Computed values

| Compound | Space group | Theory | Remark | Highest phonon wavenumber at q = 0 (without LO–TO splitting) [1/cm] |
|---|---|---|---|---|
| RbMgScCl6 | P312 | PET-OMAD-S (machine-learned potential) | without LO-TO splitting | 343 |